Computed values

- rock-salt MgO supercell with 4 of its 16 Mg atoms replaced by Be, one quasi-random cell, (001) film clamped to the lattice of NbN, space group P1, pseudocubic axes a ≤ b: PBEsol (remark: not checked against measurements; the rock-salt cell is far from its ideal form; includes local shifts around the defects) average a-axis polar displacement of magnesium atoms 0.050 Å, average polar displacement of Mg along b 0.032 Å, mean Mg polar displacement along the c axis 0.058 Å
- amorphous In-Ga-Zn-O (In:Ga:Zn = 3:2:1), Ga atom (bonded to 5 O at 1.87 to 2.11 Å), quenched sample no. 7, free of defects: r2SCAN with semicore states (remark: such values missed their lab check; a learned potential made the glass) gallium-71 quadrupolar coupling C_Q -11.8 MHz
- a free-standing (211) film of 5 cation layers cut from antipolar orthorhombic (Pbca) Hf0.5Zr0.5O2, indexed on a 10.0 × 5.2 × 5.1 Å cell, Hf and Zr in alternate planes, at +1.5% biaxial strain, bare: r2SCAN+rVV10 (remark: not checked against measurements; it may have no barrier to the lower form; only metastable) diagonal component of the surface stress tensor along the 7.39 Å cell edge (tension positive) 3.29 N/m, diagonal component of the surface stress tensor perpendicular to the 7.39 Å lattice vector (tension taken as positive) 3.55 N/m, magnitude of the surface stress fxy (x along the 7.39 Å cell edge) 0.00 N/m
- c-Si, In-In pair (In_{Si}–In_{Si}), minimum-energy configuration at every charge state: HSE06 shift of the defect formation energy on -1.5% hydrostatic volume change, q = -1, Fermi level pinned at the valence band maximum 208 meV, shift of the defect formation energy on +1.5% hydrostatic volume change, q = -1, Fermi level pinned at the valence band maximum -205 meV, change in defect formation energy at -2% biaxial strain in the (001) plane, most favorable orientation, charge state -1, Fermi level at the VBM 223 meV, change in defect formation energy at +2% biaxial strain in the (001) plane, most favorable orientation, charge state -1, Fermi level at the VBM -537 meV, change in defect formation energy at -1% strain under uniaxial stress along [110] for charge state -1, most favorable orientation, Fermi level at the VBM -32 meV, change in defect formation energy at +1% strain under uniaxial stress along [110] for charge state -1, most favorable orientation, Fermi level at the VBM -154 meV
- Cl atom transfer from adsorbed AlH(CH₃)₂Cl to the Al-terminated NiAl(100) surface, leaving AlH(CH₃)₂*: r2SCAN+rVV10//rev-vdW-DF2 (remark: the same calculation in rev-vdW-DF2 missed its lab check; a bond is so stretched that an adsorbate may be little more than its pieces) activation energy (Ea) relative to the adsorbed reactant state 0.09 eV
- C (Fd3̄m), Al-N pair (Al_{C}–N_{C}), minimum-energy configuration at every charge state: HSE06 defect level E(+1/0) − Ev, hydrostatic strain with ΔV/V₀ = -1.5% 0.016 eV, defect level E(+1/0) − Ev, hydrostatic strain with ΔV/V₀ = +1.5% 0.021 eV, Fermi level above EV at which the stable charge state changes between +1 and 0, for the lowest-energy defect orientation at -1% strain under uniaxial stress along [110] 0.006 eV
- niobium carbide (NbC) (Fm3̄m), Ca diffusion via vacancies, occupying the Nb lattice site, associated with a missing Nb atom: RPBE on r2SCAN geometries (remark: not checked against measurements; the ideal crystal is unstable in this method; activation energies built on it missed their lab check) barrier to long-range 3D migration 4.77 eV, highest saddle-point energy for solute jumps, relative to the most stable solute–vacancy pair 3.51 eV
- α-Al₂O₃, N-Cu pair (N_{O}–Cuᵢ), charge +1, spin 1/2, about C1 symmetry, nucleus: Al with 5 O at 1.87 to 1.98 Å and 1 N at 1.99 Å, 3.6 Å from the atom with the most spin: r2SCAN on HSE06 geometries (remark: the isotropic part lacks core polarization) ²⁷Al Fermi contact coupling A_iso 17.8 MHz, axial part b of the aluminum-27 hyperfine interaction (A∥ = A_iso + 2b) 2.24 MHz
- interstitial O near the a-Al₂O₃/a-InGa₃Zn₂O₈ interface, z = 0.2 Å into a-InGa₃Zn₂O₈ (z = 0 at interface 1), nearest bonded atoms 1 O at q = +2, 2 Ga and 2 Zn at q = -2: HSE06 (remark: one site in one model; its depth differs with its charge) total spin magnetization in charge state -2 0.00 μ_B, shortest bond distance from the O atom, to a neighbouring Ga, charge state -2 1.907 Å, IAO charge of the O atom, charge state -2 -1.03 e
- IrCl(CO)₃* dissociation into IrCl(CO)₂* and CO* on Ir(111) with 3.9 preadsorbed C₂H₅ per nm², surface cell area 1.03 nm²: harmonic transition-state theory on rev-vdW-DF2 (remark: this method missed its lab check on clean surfaces' barriers; the layer rearranges into a higher form than its reference, and a lower one may exist; may be too fast, as any rise to the separated fragments isn't counted) log10(reaction probability per collision from the gas) at 300 °C, site blocking by the layer ignored 0.0
- zinc telluride (ZnTe) (F4̄3m), S on Te's site at the Zn core of the 30° Shockley partial, Burgers vector 1/6⟨112⟩, line along ⟨110⟩, glide plane (111), core structure: glide set, unreconstructed, one defect per 17.3 Å of line: HSE06 on r2SCAN geometries (remark: the same calculation in r2SCAN missed its lab check in Si) defect–dislocation interaction energy, attraction counted as positive, Fermi energy 0.5 eV above the valence band edge 0.20 eV, defect–dislocation interaction energy, attraction counted as positive, Fermi energy 1.39 eV above the valence band edge 0.23 eV
- amorphous SiO₂ slab bearing 4.1 OH per square nanometer of surface, band of the Si-O stretch of OH bonded to Hf and Si (one mode per cell) at the reacting site after the step O-H* + (O)2Hf(NEtMe)2* → (O)3Hf(NEtMe)* + HNEtMe (earlier: Hf(NEtMe)4 binds at O-H and loses NEtMe as HNEtMe, then the grafted group loses NEtMe as HNEtMe to another O-H), cell area 1.5 nm²: rev-vdW-DF2 (remark: not checked against measurements; one small patch, and a learned potential made the glass; the product may have lower forms) IR intensity per cell with the field normal to the surface 11 km/mol
- an N vacancy with added H near the interface of Si3N4 on Si(001), 2.1 Å into the amorphous Si3N4 from interface 1: HISS (remark: one site in one model; a lower state of another sort isn't counted; not checked against measurements) dissociation energy for release of a free H atom, defect charge q = +1 in both initial and final states 2.28 eV
- clean β-Mo₂N(001), etch step *NH + HF(g) → F (on 1 Mo) + *NH-H (HF splitting its H-F bond; once the site has reacted with 1 HF), 1.44 nm² surface cell: rev-vdW-DF2//r2SCAN+rVV10 (remark: not checked against measurements; a higher saddle may lie on the way; its electronic state is in doubt; r2SCAN+rVV10's magnetism here may be an artefact; the saddle covers only a later part of the step; the saddle covers only part of the step; the surface is metastable, as it has a lower form) reverse reaction barrier 1.35 eV
- gas-phase oxidative addition IrCp + CH4 → IrH(CH3)Cp: ωB97M-V//ωB97X-D3(BJ) (remark: this method missed its lab check on activation energies; DFT didn't confirm the whole path; strong spin-orbit coupling is left out) enthalpy of the transition state at 298 K relative to the separated reactants for step 2 of 2 on the triplet pathway -65.9 kJ/mol
- amorphous In-Ga-Zn oxide (In:Ga:Zn = 1:3:2), O atom (neighbours Ga at 1.89 Å (which has 5 O), Zn at 1.99 Å (4 O), Zn at 1.99 Å (4 O), Zn at 2.00 Å (4 O)), defect-free, quenched sample 8, 1 eV broadening, energy scale calibrated to ZnO's measured peak: r2SCAN with half a core hole (remark: such values missed their lab check; a learned potential made the glass) oxygen K-edge photoabsorption onset (defined by σ reaching 0.25 Mb) 532.51 eV, centroid energy of the O K-edge absorption spectrum between 528 and 548 eV 539.33 eV, position of the 1st of 2 absorption peaks at the O K edge 537.1 eV, position of the 2nd of 2 oxygen K-edge absorption peaks 539.3 eV
- molybdenum nitride (MoN) (Pnma), Fᵢ migration, highest TS for [010] diffusion, F coordination: 2 Mo + 2 N: r²SCAN q_Bader(F) -0.73 e, volume of the F atom's Bader basin 7.3 Å^3
- amorphous In-Ga-Zn-O (In:Ga:Zn = 2:1:2), Zn atom (bonded to 4 O; 3.87 Å from the defect) at interstitial H (charge -1; as H on metal; nearest metals In at 1.8 Å, In at 2.0 Å, Zn at 2.4 Å, Zn at 2.7 Å and In at 3.2 Å): LAK on r2SCAN geometries (remark: such values missed their lab check; a learned potential made the glass; usually not the lowest form at this charge) ⁶⁷Zn C_Q -21.2 MHz
- a bilayer of PtSSe (S-Pt-Se from the bottom) on ZrS2 midway between AbC AbC and AbC BcA stacking, sites lettered from the bottom, anions in capitals, strained to a common lattice: HSE06-D3(BJ) on r2SCAN+rVV10 geometries (remark: not checked against measurements; sensitive to the layer spacing, which this method didn't relax) ΔE_stack vs. AbC AbC 52.50 meV per unit cell
- amorphous In-Ga-Zn oxide (In:Ga:Zn = 10:1:1), In atom (bonded to 6 O; to 5 O without the defect; 2.83 Å from the defect) at an O vacancy holding two H (charge +2; as one H on metal and a hydroxyl; the missing O was bonded to 2 Ga and 1 Zn; nearest metals Ga at 1.8 Å, Zn at 1.9 Å, Ga at 2.8 Å, Ga at 3.2 Å and In at 3.5 Å): r²SCAN (remark: not checked against measurements; a learned potential made the glass; without the cell's charged background, about 0.2 eV higher per unit of positive charge; with the core hole its sign may differ) initial-state In 1s core-level shift (CLS) from the mean In binding energy in the defect-free film -0.08 eV, defect-induced initial-state shift in the In 1s binding energy of the same atom -0.13 eV
- a-InGaO (In:Ga = 1:2), In atom (bonded to 6 O; to 5 O without the defect; 2.52 Å from the defect) at interstitial H (charge -1; as a hydroxyl; nearest metals In at 2.5 Å, In at 2.5 Å, Ga at 2.5 Å, Ga at 2.6 Å and In at 2.6 Å): HSE06 on r2SCAN geometries (remark: such values missed their lab check, which had only other elements; a learned potential made the glass; metals trap two of the electrons, and in HSE06 such forms are almost never as stable as charge +1; the sign means little, as η is near 1) ¹¹⁵In nuclear quadrupole coupling constant (C_Q) 182 MHz
- Ti→Si substitution at the coincident-site-lattice interface of C54 TiSi₂(001) and TiN(111) with N termination, a single antisite atom per 1.38 nm², 7:19 in-plane cell ratio, misoriented by 4.2°, TiN strained -3.1%/-3.6%, shortest axis taken as a and longest as c: PBEsol (remark: not checked against measurements; an idealized interface, with no sites tried inside the TiN) lowest segregation energy, referenced to a substitutional site in bulk TiSi₂ (negative values favour segregation) -1.72 eV
- the aqueous cleavage of the B-N bond of B(NH2)2-NHB(NH2)2 (a cluster model of boron nitride) by acid hydrolysis with H3O⁺, 3 further explicit waters, etchant at 1 mol/L, associative path: r2SCAN-D4/SMD//B3LYP-D4 (remark: this method missed its lab check; the change with temperature is unreliable; probably overstates the barrier, as another protonated group would leave first) log10 of the per-bond transition state theory rate in s⁻¹ at 80 °C in 1 M etchant 6.0, log10 of the per-bond transition state theory rate in s⁻¹ at 160 °C in 1 M etchant 7.2
- iPrOH adsorbed on GaN(0001), with OH on three in four of the top Ga atoms and H2O on the rest, molecular adsorption, coverage 0.95 nm⁻²: r2SCAN+rVV10 in VASP (remark: not checked against measurements; the slab has an unscreened polarization field; the surface is metastable, as it has a lower form) adsorption energy E_ads (negative = exothermic) -0.93 eV